First-principles data

According to r2SCAN+U, rhombohedral CaCr$_4$O$_8$ (R$\bar{3}$m) has a nearest-neighbour bond length d(Cr–O) of 1.92 Å and a nearest-neighbour bond length d(Ca–O) of 2.40 Å.
According to r2SCAN meta-GGA, tetragonal CaMo$_2$Si$_2$C (P4/mmm) has a nearest-neighbour bond length d(Mo–C) of 2.09 Å, a shortest Si–Si distance of 2.40 Å and a nearest-neighbour bond length d(Ca–C) of 2.71 Å.
According to r2SCAN+rVV10, C10H16Ag2I4N4 (P-1) has a nearest-neighbour bond length d(C–H) of 1.08 Å, a nearest-neighbour bond length d(C–N) of 1.33 Å, a nearest-neighbour bond length d(H–I) of 2.73 Å and a nearest-neighbour bond length d(Ag–I) of 2.86 Å.
According to r2SCAN meta-GGA, orthorhombic Ba$_4$CuZn$_3$ (Pmm2) has a nearest-neighbour bond length d(Cu–Zn) of 2.48 Å, a shortest Zn–Zn distance of 2.51 Å, a nearest-neighbour bond length d(Ba–Cu) of 3.37 Å and a nearest-neighbour bond length d(Ba–Zn) of 3.39 Å.
According to r2SCAN meta-GGA, triclinic K$_2$PbCuF$_8$ (P$\bar{1}$) has a nearest-neighbour bond length d(Cu–F) of 1.82 Å, a nearest-neighbour bond length d(Pb–F) of 2.05 Å and a nearest-neighbour bond length d(K–F) of 2.58 Å.
According to r2SCAN meta-GGA, Ga3PSe3 (Pmn21) has a nearest-neighbour bond length d(Ga–Se) of 2.34 Å and a nearest-neighbour bond length d(Ga–P) of 2.36 Å.
At the r2SCAN+U level, orthorhombic CuMg$_{14}$ZnO$_{16}$ (Pmmm) shows a nearest-neighbour bond length d(Cu–O) of 2.03 Å, a nearest-neighbour bond length d(Mg–O) of 2.04 Å and a nearest-neighbour bond length d(Zn–O) of 2.09 Å.
At the r2SCAN meta-GGA level, tetragonal MnCo$_2$ZnC (P4/mmm) shows a nearest-neighbour bond length d(Co–C) of 1.88 Å, a nearest-neighbour bond length d(Mn–C) of 1.96 Å and a nearest-neighbour bond length d(Mn–Zn) of 2.66 Å.